Simulation summary

At the DFT (LDA) level, a (110) thin film of ordered Rb$_{0.2}$K$_{0.8}$F (approximately 11 Å thick, {321} in cubic notation) shows a computed E$_{gap}$ of 4.4 eV.

At the DFT-HSE06 level, triclinic ordered Zr$_{0.5}$Ti$_{0.5}$Si$_2$ in P$\bar{1}$ shows a computed E$_{gap}$ of 0.0 eV.

According to DFT-PBEsol, trigonal Mg$_2$CdZn$_3$S$_6$ in P31m has a theoretical density of 3.589 g/cm³, an average distance from each atom to its closest neighbor of 2.359 Å, a unit-cell parameter a of 6.757 Å, a cell length c of 6.430 Å, an average distance between Mg and its 4 nearest neighbours of 2.413 Å and an average distance between Cd and its 4 nearest neighbours of 2.499 Å.

According to DFT-r2SCAN, lead on the indium site in cubic PdNi$_4$In in F$\bar{4}$3m (on 1 of 4 sublattice sites) has a unit-cell parameter a of 6.736 Å, a doped-site bond distance d$_{avg}$, averaged over the 16 nearest neighbours of 2.843 Å and a lattice volume change on a per-atom basis of 0.978 %.